Within DFT (r2SCAN), Mg3Ge [Fm-3m] is found to have a spectral bandwidth of optical hyperbolicity of 0.00 eV, a C* (CIE L*C*h) of 5, a L* of 88, a CIELAB red–green component of 0.00, a color coordinate b* of -5 and a smallest principal plasma frequency ħω_p of 7.26 eV.

the sodium platinum hydride Na<sub>3</sub>PtH<sub>4</sub> [Pmmm] was studied in isotropic Eliashberg theory in r2SCAN, where its T<sub>c</sub> (iso. Eliashberg, r2SCAN) equals 0.0 K.

Within hybrid DFT (HSE06), TlPb<sub>2</sub>Te<sub>2</sub>Br [I4/mmm] is found to have a calculated band-gap energy of 1.59 eV.

Within DD-r2SCANH with spin-orbit coupling, the barium magnesium nitride BaMg<sub>2</sub>N<sub>2</sub> [P-3m1] is found to have a calculated band-gap energy of 2.30 eV.

Na10Be4Si4O17 [P-43m] was studied in DFT (r2SCAN), where its E<sub>f</sub> equals -2.59 eV atom⁻¹.

Within hybrid DFT (HSE06), KGeSiH [P63mc] is found to have a calculated smallest direct band-gap energy E<sub>g</sub>,dir of 2.33 eV.

the sodium bismuth indium sulfide NaBi<sub>2</sub>InS<sub>4</sub> [Imma] was studied in r2SCAN+rVV10, where its V/N equals 24.5 Å3/atom.

Within DFT (PBEsol), the strontium ruthenium rhodium boride Sr<sub>2</sub>RuRh<sub>4</sub>B<sub>4</sub> [Fmmm] is found to have an E<sub>f</sub> of -0.50 eV atom⁻¹.

the lead tin nitride PbSn<sub>5</sub>N<sub>8</sub> [F-43m] was studied in DD-r2SCANH with spin-orbit coupling, where its DD-r2SCANH minimum direct gap minus fundamental gap equals 0.05 eV.

HfSeS [P3m1] was studied in DFT (r2SCAN), where its Fröhlich coupling constant for electrons equals 1.70, its large-polaron binding energy E<sub>p</sub> (electrons) equals 48.0 meV, its Fröhlich hole–LO-phonon coupling constant α equals 1.31, its binding energy of the large hole polaron equals 36.3 meV, its mean longitudinal optical phonon energy ħω_LO equals 28 meV and its high-frequency dielectric constant ε<sub>∞</sub> used in the polaron model equals 7.99.

Within r2SCAN+D4, Hg2AsCl [Pmma] is found to have a m<sub>e</sub>* of 0.12 m₀.

MgPd2Al2 [P-3m1] was studied in DFT (r2SCAN), where its solar absorptivity of a planar surface equals 33 %, its LSPR quality factor −ε′/ε″ (λ = 633 nm) equals 0.75, its reflectivity at 633 nm equals 64 % and its visible light transmittance of a film 10 nm thick equals 47 %.

Within r2SCAN+rVV10, the scandium indium gallium chloride ScIn<sub>2</sub>GaCl<sub>6</sub> [Fm-3m] is found to have a crystal density of 3.22 g/cm³, a signed distance to the hull of all other phases (positive above) of 107 meV/atom and a cohesive energy of 3.54 eV atom⁻¹.

Within DFT (r2SCAN), TlAu(SeO<sub>4</sub>)<sub>2</sub> [C2/m] is found to have an ε<sub>elec</sub> from r2SCAN of 4.13.

Within r2SCAN+rVV10, the lithium beryllium fluoride LiBeF<sub>3</sub> [Cc] (remark: without LO-TO splitting) is found to have an ω<sub>max</sub>(Γ) of 977 cm^-1.

Within DFT (r2SCAN), the strontium bismuth telluride Sr<sub>4</sub>Bi<sub>3</sub>Te [Pm-3m] is found to have a smallest principal plasma frequency ħω_p of 2.64 eV, a solar absorptivity of a planar surface of 64 %, a LSPR quality factor −ε′/ε″ (λ = 633 nm) of 0.00, a reflectivity at 633 nm of 9 % and a T<sub>vis</sub> (10 nm film) of 81 %.

MgZnSi [P4/nmm] was studied in DFT (r2SCAN), where its total magnetic moment per atom equals 0.00 μ_B/atom.

Within DFT (r2SCAN), YGeH [Cmcm] is found to have a calculated band-gap energy of 0.00 eV.

Within r2SCAN+rVV10, Tl4Ba3S5 [P-3m1] is found to have a V/N of 31.1 Å3/atom.

Within DFT (r2SCAN), the calcium indium phosphide CaIn<sub>4</sub>P<sub>4</sub> [P-3m1] is found to have an E<sub>f</sub> of -0.57 eV atom⁻¹.

Within DFT (r2SCAN), the mercury titanium oxide HgTiO<sub>3</sub> [R-3c] is found to have a crystal density of 8.62 g/cm³, a signed distance to the hull of all other phases (positive above) of 73 meV/atom and a cohesive energy of 4.82 eV atom⁻¹.

Zr<sub>2</sub>Cu<sub>2</sub>Zn intermetallic [P4/mbm] was studied in DFT (PBEsol), where its crystal density equals 7.55 g/cm³ and its N(E<sub>F</sub>) equals 1.02 per eV per atom.

Within DFT (r2SCAN), the magnesium zinc germanide MgZnGe [P4/nmm] is found to have a V/N of 17.9 Å3/atom.

Within hybrid DFT (HSE06), the thallium zinc gallium selenide TlZnGaSe<sub>4</sub> [I-4] is found to have a calculated smallest direct band-gap energy E<sub>g</sub>,dir of 1.40 eV.